{"formula": "amorphous SiO2–Na2O–TiO2 (59.2 mol% SiO2, 18.3 mol% Na2O, 22.5 mol% TiO2)", "xc": "r²SCAN+rVV10", "remark": "a learned potential made the glass", "density [g/cm³]": 2.618, "Young's modulus [GPa]": 56.3, "mean coordination of the cations": 4.68, "mean bond length [Å]": 1.984, "formation energy [eV/atom]": -2.90}
{"formula": "amorphous Al2O3–ZrO2–TiO2 (52.7 mol% Al2O3, 32.1 mol% ZrO2, 15.3 mol% TiO2)", "xc": "r²SCAN+rVV10", "remark": "a learned potential made the glass", "density [g/cm³]": 3.873, "Young's modulus [GPa]": 152, "mean coordination of the cations": 5.15, "mean bond length [Å]": 1.913, "formation energy [eV/atom]": -3.33}
{"formula": "amorphous SiO2–B2O3 (70.1 mol% SiO2, 29.9 mol% B2O3)", "xc": "r²SCAN+rVV10", "remark": "a learned potential made the glass", "density [g/cm³]": 2.048, "Young's modulus [GPa]": 40.7, "mean coordination of the cations": 3.54, "mean bond length [Å]": 1.522, "formation energy [eV/atom]": -2.78}
{"formula": "amorphous Ge15Si12Sb27Se46 (at.%)", "xc": "r²SCAN+rVV10", "remark": "a learned potential made the glass", "density [g/cm³]": 4.640, "Young's modulus [GPa]": 21.3, "mean coordination": 2.82, "mean bond length [Å]": 2.528, "formation energy [eV/atom]": -0.164}